crystal	system	theory	remark	result
α-quartz silica	Vac$_{\mathrm{O}}$-Hf$_{\mathrm{Si}}$ complex, N↑ − N↓ equivalent to 0 μB at q = 0 and 1 μB at q = -1	r²SCAN	the same atoms are lower as another defect	mass-weighted displacement ΔQ between the charge states (0/-1) 2.33 amu^½ Å; largest displacement of an atom between the charge states (0/-1) 0.19 Å
Hf$_{0.5}$Zr$_{0.5}$O$_2$:Mn (Pca2₁, 3.12% cation-site substitution, 1.56% of O sites vacant for charge balance)	zero external stress, random alloy modelled by one Zr$_{16}$Hf$_{15}$MnO$_{63}$ SQS	r2SCAN+rVV10	not checked against measurements	Hill bulk modulus 214 GPa; Hill shear modulus 107 GPa
cyclo[C(CH$_2$)CCHCHCH]* → cyclo[C(CH$_2$)CCCHCH]* + H* on the Sc/Si-terminated ScSi(010) surface (axes c < a < b)	-	rev-vdW-DF2	this method missed its lab check	activation barrier from the adsorbed reactant 1.44 eV
gallium zinc oxide (amorphous, 1 Ga per 1 Zn)	O atom (bonded to 2 Ga and 1 Zn; 2.57 Å from the defect) at interstitial H (charge -1; as a hydroxyl; nearest metals Ga at 2.4 Å, Ga at 2.5 Å, Zn at 2.5 Å, Ga at 2.7 Å and Ga at 2.9 Å)	r²SCAN	not checked against measurements; a learned potential made the glass; metals trap two of the electrons, and in HSE06 such forms are almost never as stable as charge +1; includes a lasting rearrangement of the glass; without the cell's charged background, about 0.2 eV higher per unit of positive charge; with the core hole its sign may differ	initial-state O 1s binding-energy shift (relative to its element's mean in the defect-free film) -0.24 eV; initial-state O 1s binding-energy shift (relative to the same atom without the defect) -0.18 eV
gallium arsenide	point defect Si$_{\mathrm{As}}$, charge -1, Td symmetry, local vibrational mode: the only one, 3-fold degenerate	RPBE at r2SCAN's lattice	-	harmonic wavenumber (64-site cell, one k-point) 399 cm-1
reaction cyclo[C(CH3)(Si)CHCHCHCH]* → (MeCp)* + Si* on Si-terminated PtSi(011) (axes b < a < c)	-	RPBE//rev-vdW-DF2	-	activation barrier from the adsorbed reactant 0.68 eV
amorphous HfO2 with 6.7 OH per nm²	reaction [C4H9S]* + Hf(MeCp)2Me2 → Me* + [C4H9S]Hf(MeCp)2Me (Hf(MeCp)2Me2 = dimethylbis(methylcyclopentadienyl)hafnium) at a full inhibitor layer of butanethiol (bound by BuSH + OH* → C4H9S* + H2O; 3.3 per nm²), 1.19 nm² cell	optB88-vdW//r2SCAN+rVV10	not checked against measurements; an unconfirmed saddle; one patch of a glass that a learned potential made	transition-state energy (relative to the separated reactants) 0.34 eV; activation barrier (from the adsorbed state) 1.43 eV
a-InGaZnO$_4$ model prepared by cooling at 270 K/ps	O atom (bonded to 3 In; to 3 In and 1 Ga without the defect; 2.08 Å from the defect) at an O vacancy (charge +2; the missing O was bonded to 3 In and 1 Ga; nearest metals In at 2.2 Å, In at 2.3 Å, Ga at 2.3 Å, In at 2.7 Å and In at 3.4 Å)	r²SCAN	such values missed their lab check; a learned potential made the glass; the structure isn't a minimum in HSE06	quadrupole coupling C_Q of ¹⁷O 5.99 MHz; field-gradient asymmetry η 0.48